Computed values

orthorhombic Mo2IrScO8 (space group Immm)
functional: r2SCAN+U
net magnetization: 0.00 Bohr magnetons per atom

triclinic Cu2Te2Se (space group P-1)
functional: DFT (r2SCAN)
density ρ: 6.28 g/cm3
E_compound − E_competing phases: 105 meV/atom
E_coh per atom: 2.98 eV/atom
Fermi-level density of states: 0.22 per eV per atom

monoclinic Hf3ScMnN5 (space group Cm)
functional: DFT (r2SCAN)
ΔHf: -1.76 eV/atom

orthorhombic NbHf2O2N3 (space group Cmcm)
functional: hybrid DFT (HSE06)
atomic volume: 13.4 Å³/atom

cubic ScHo3S6 (space group Ia-3)
functional: hybrid DFT (HSE06)
remark: 4f levels left out
calculated Eg: 3.02 eV

triclinic Al4Zn4Mg3Cu5LiSe16 (space group P1)
functional: hybrid DFT (HSE06)
calculated minimum vertical gap between the valence and conduction bands: 2.14 eV

trigonal AlRh3Fe2 (space group P-3m1)
functional: DFT (r2SCAN)
ΔHf: -0.55 eV/atom

trigonal TaNaTeO6 (space group P312)
functional: hybrid DFT (HSE06)
calculated minimum vertical gap between the valence and conduction bands: 4.42 eV
calculated band-gap energy (incl. SOC): 4.13 eV
density ρ: 5.70 g/cm3
E_compound − E_competing phases: 20 meV/atom

monoclinic Nb35MnN18 (space group Cm)
functional: DFT (r2SCAN)
largest local moment: 3.39 Bohr magnetons
saturation magnetic polarisation Js: 0.00 T
absolute DOS spin polarization at EF: 0.00 %
ferromagnetic stabilization energy relative to the lowest competing magnetic order: -7 meV per magnetic atom

monoclinic AlYCaGeO6 (space group Pc)
functional: hybrid DFT (HSE06)
high-frequency relative permittivity: 3.69
lowest zone-centre optical mode frequency: 137 cm^-1
highest phonon frequency at Γ with the non-analytical term correction: 784 cm^-1

MgWN2 (space group R3m)
functional: r2SCAN+rVV10
ΔHf: -1.10 eV/atom

In4Al4SbAs7 (space group P1)
functional: r2SCAN+rVV10
atomic volume: 25.9 Å³/atom